[r2SCAN] Co3ZnN (No. 221): bulk elastic modulus = 218 GPa
[r2SCAN+rVV10] Bi8Se3(0001) surface (No. 166): surface energy per unit area = 0.26 J m-2
[r2SCAN] GdNi3 (R-3m): E_f = -0.32 eV atom⁻¹
[r2SCAN] Hf3S4 (No. 65): E_f = -1.64 eV atom⁻¹
[r2SCAN] K2GeTeO6 (R3): V/N = 14.2 A^3/atom
[r2SCAN] SrIr2GaSi (P4/nmm), (103) surface: work function Φ = 3.78 eV
[r2SCAN+rVV10] SbPS4 (P-1), (01-3) surface: surface energy per unit area = 0.13 J m-2
[r2SCAN] Ho5Ni19P12 (No. 189): volumetric mass density = 8.33 g/cm^3, E_hull (compound itself excluded from the hull) = 7 meV atom⁻¹, DOS at EF = 0.57 per eV per atom
[r2SCAN] Y3Ag2 (No. 127), spin-paired calculation: volumetric mass density = 6.13 g/cm^3, atomization energy per atom = 3.83 eV atom⁻¹, DOS at EF = 1.638 per eV per atom
[r2SCAN+rVV10] CaLaO2(O2) (No. 8): E_f = -2.59 eV atom⁻¹
[r2SCAN] V3W2 (No. 136): V/N = 14.5 A^3/atom
[HSEsol] BiSbTe (No. 156): E_f = -0.13 eV atom⁻¹